First-principles data

* orthorhombic YInO3 (space group Pnma, #62), +3% biaxial strain in the (001) plane, other dimensions held: r2SCAN min. optical phonon freq. at Γ (imag. as negative) 70.32 cm-1